[PBEsol+DMFT] Cr8Co in I4/mmm, -1.2% uniaxial strain along [100]: largest paramagnetic-state d-shell local moment at long times = 0.752 Bohr magnetons, largest instantaneous d-shell magnetic moment = 1.959 Bohr magnetons, quasi-particle mass in units of the bare band mass = 1.591
[HSE06] HfGaS2 in R-3m (remark: doubtful: it includes the strain energy of another functional's geometry): formation energy per atom = -1.1 eV/atom
[PET-OMat-S+D3(BJ) (machine-learned potential)] C6H14O5 in C2, #5 (remark: without LO-TO splitting): highest-frequency Γ mode without LO–TO splitting = 3212 cm^-1
[PET-OMat-S (machine-learned potential)] Cr3Rh4 in I4/mmm, +3% biaxial strain in the (001) plane: volume = 14 Å³ per atom